rhombohedral Ca3La5Se8 (R-3m) / PBEsol+D3(BJ) / density of states within about 0.4 eV of the Fermi energy 0.490 states/eV per atom
tetragonal AuCu2Zn (P4/mmm), In at the Zn position, on 1 of 8 sublattice sites / LDA / density of states within about 0.4 eV of the Fermi energy 0.307 states/eV per atom
TaW2SnS8 (P3m1), neutral W vacancy (site 1 of 2), 36-atom cell / r2SCAN+rVV10 / density of states within about 0.4 eV of the Fermi energy 0.228 states/eV per atom
orthorhombic Cu2GeS3 (copper germanium sulphide) (Imm2), F at the S position (next to 2 Cu and 2 Ge), on 1 of 15 sublattice sites / LDA / density of states within about 0.4 eV of the Fermi energy 0.263 states/eV per atom
tetragonal Zr4MoIn3 (P4/mmm), neutral Zr vacancy defect (12-fold site), periodic cell with 32 atoms / PBEsol / density of states within about 0.4 eV of the Fermi energy 0.605 states/eV per atom
YbRu2Ge2 (I4/mmm) / LAK / density of states within about 0.4 eV of the Fermi energy 0.451 states/eV per atom
Heusler FeCo2Ge (Fm-3m) / BEEF-vdW / density of states within about 0.4 eV of the Fermi energy 1.068 states/eV per atom / electron spin polarization in an energy window around EF -66.45 % / largest local magnetic moment (spin contribution) 2.864 μB
tetragonal Ba2CuZn7 (P-4m2), Ga at the Zn position (site 2 of 5), 7.14% Ga substitution / PBEsol / density of states within about 0.4 eV of the Fermi energy 0.570 states/eV per atom
orthorhombic ZrPd2Si2 (Cmc2_1) / HSE06 / density of states within about 0.4 eV of the Fermi energy 0.308 states/eV per atom
rhombohedral La3YNi14 (R3m) / r2SCAN+rVV10 / density of states within about 0.4 eV of the Fermi energy 0.822 states/eV per atom / electron spin polarization in an energy window around EF -34.23 % / largest local magnetic moment (spin contribution) 0.450 μB
orthorhombic Hf2TiPt2NiAl3 (Amm2) / HSE06 / density of states within about 0.4 eV of the Fermi energy 0.268 states/eV per atom / modulus of rigidity (Hill average) 86.61 GPa / aggregate Young's modulus Y (VRH) 221.7 GPa / highest Γ-point phonon frequency of the simulation cell 328.6 1/cm / Poisson's ratio (Voigt–Reuss–Hill average) 0.280 / polycrystalline longitudinal sound velocity 5.167 km s⁻¹
rhombohedral B6C (R-3m), Ge at the C position, on 1 of 8 sublattice sites / PBEsol / density of states within about 0.4 eV of the Fermi energy 0.126 states/eV per atom
SrRh2B2N (I4/mmm) / r2SCAN+SOC / density of states within about 0.4 eV of the Fermi energy 0.257 states/eV per atom
orthorhombic Sc4AsBi3 (Cmmm), neutral Bi vacancy defect (site 2 of 2), periodic cell with 32 atoms / r2SCAN+SOC / density of states within about 0.4 eV of the Fermi energy 0.317 states/eV per atom
Y2Co5Ni5 (Pmmm), Pd substituting for Co (next to 3 Co and 5 Ni), 1 in 10 / PBEsol / density of states within about 0.4 eV of the Fermi energy 1.237 states/eV per atom / electron spin polarization in an energy window around EF -50.90 % / total spin magnetic moment of the cell 15.73 μB / largest local magnetic moment (spin contribution) 1.519 μB
tetragonal BaPdRhGe2 (I-4m2) / r2SCAN / density of states within about 0.4 eV of the Fermi energy 0.581 states/eV per atom